Formula	Symmetry	Case	Method	Remark	Result
HgY	Pm-3m	-	r²SCAN	-	electronic DOS in a window of about ±0.2 eV centered on the Fermi energy 0.710 states/eV per atom; Fermi-surface average of vF 5.189 10⁵ m/s
SnCd₂Se₂Te	P3m1	-	LDA	-	electronic DOS in a window of about ±0.2 eV centered on the Fermi energy 0.155 states/eV per atom
Ba2Cu2PSb	P-6m2	-	PBE	-	electronic DOS in a window of about ±0.2 eV centered on the Fermi energy 0.212 states/eV per atom
Ti₂MoN₃	P-3m1	-	r²SCAN	-	electronic DOS in a window of about ±0.2 eV centered on the Fermi energy 0.494 states/eV per atom
MoReS3Se	P3m1	-1.5% biaxial strain in the (0001) plane	PBE	-	electronic DOS in a window of about ±0.2 eV centered on the Fermi energy 0.333 states/eV per atom
SnCSi₆	R3m	ε_biax = +1.5% in the (0001) plane, all other strains zero	PW91	doubtful	electronic DOS in a window of about ±0.2 eV centered on the Fermi energy 0.083 states/eV per atom
Ag2In	P63/mmc	-	PBEsol	-	electronic DOS in a window of about ±0.2 eV centered on the Fermi energy 0.229 states/eV per atom
WN	P63/mmc	-	PBE	-	electronic DOS in a window of about ±0.2 eV centered on the Fermi energy 0.319 states/eV per atom
Mo2Ti2CN3	R3m	on the lattice of Zr2Ti2CN3	r²SCAN	-	electronic DOS in a window of about ±0.2 eV centered on the Fermi energy 0.475 states/eV per atom
Pd₅InAs	P4/mmm	(001) biaxial strain, ε = +2%	PW91	-	electronic DOS in a window of about ±0.2 eV centered on the Fermi energy 0.213 states/eV per atom
NiSi2	Fm-3m	-	LDA	-	electronic DOS in a window of about ±0.2 eV centered on the Fermi energy 0.291 states/eV per atom; Fermi-surface average of vF 6.804 10⁵ m/s
HfZr₂N₃	I4/mmm	-	PBE	-	electronic DOS in a window of about ±0.2 eV centered on the Fermi energy 0.315 states/eV per atom; ħω_p (directional average) 7.505 eV; ab-plane unscreened plasma frequency 8.226 eV; c-axis Drude plasma frequency 5.799 eV; mean ρ0 × λ over crystal directions 8.015 10⁻¹⁶ Ω m²; (ρλ)_ab 6.995 10⁻¹⁶ Ω m²
IrCoCuAl	F-43m	-	LDA	-	electronic DOS in a window of about ±0.2 eV centered on the Fermi energy 1.068 states/eV per atom; Fermi-surface average of vF 2.734 10⁵ m/s; electron spin polarization in an energy window around EF -54.15 %; max. atomic spin moment ms 0.743 μ_B
Ga₃NSb₂	P3m1	-	PBEsol	-	electronic DOS in a window of about ±0.2 eV centered on the Fermi energy 0.247 states/eV per atom
Nb3CN2	R32	-	PBE	-	electronic DOS in a window of about ±0.2 eV centered on the Fermi energy 0.429 states/eV per atom
PbSnGeTe₄	-	freestanding sheet	MS2	doubtful: the average over energy may be far from the value at the Fermi level itself, and can even change the other way	electronic DOS in a window of about ±0.2 eV centered on the Fermi energy 0.493 states/eV per atom
NaCl-type hafnium monocarbide	-	-	PW91	-	electronic DOS in a window of about ±0.2 eV centered on the Fermi energy 0.140 states/eV per atom; ħω_p (directional average) 3.534 eV; mean ρ0 × λ over crystal directions 27.43 10⁻¹⁶ Ω m²
C54 titanium disilicide	Fddd	ε_biax = +2% in the (001) plane, all other strains zero	LDA	-	electronic DOS in a window of about ±0.2 eV centered on the Fermi energy 0.363 states/eV per atom; average in-plane stress (tensile positive) 6.599 GPa
diantimony pentoxide (Sb₂O₅)	I4/mmm	-	PBE	-	electronic DOS in a window of about ±0.2 eV centered on the Fermi energy 0.186 states/eV per atom
Fe₂BiAsO₆	R3	non-spin-polarized	PBE+U	-	electronic DOS in a window of about ±0.2 eV centered on the Fermi energy 0.461 states/eV per atom
PtIrSi2	P21/m	-	PBE	-	electronic DOS in a window of about ±0.2 eV centered on the Fermi energy 0.136 states/eV per atom
InB3N2As2	P3m1	on the lattice of GaB3N2As2	rev-vdW-DF2	-	electronic DOS in a window of about ±0.2 eV centered on the Fermi energy 0.190 states/eV per atom
Hf₃ZrCN₃	R3m	uniaxial strain ε = -0.5% along [0001]	LDA	-	electronic DOS in a window of about ±0.2 eV centered on the Fermi energy 0.274 states/eV per atom; strain energy per atom 0.324 meV/atom; uniaxial stress σ (positive in tension) -1.889 GPa
Ti₂ZrMoSi₄	Pmm2	-	PBE	-	electronic DOS in a window of about ±0.2 eV centered on the Fermi energy 0.646 states/eV per atom